Calculated properties

Task: estimate the LDA result for the Zr-In-Sn compound Zr5In12Sn3 (I4/m, No. 87).
Answer: cell volume per atom 21.2 Å³ per atom

Q: What does r2SCAN give for SnNb4Zr2Sc4C8 (P2/m, No. 10)?
A: The cell volume per atom is 14.4 Å³ per atom.

Q: What does r2SCAN+rVV10 give for silver dithionate (AgSO3) (P321, No. 150)?
A: The total magnetic moment per atom is 0.00 μB per atom.

Task: estimate the HSE06 result for BeLaB3O7 (Pc, No. 7).
Answer: cell volume per atom 8.4 Å³ per atom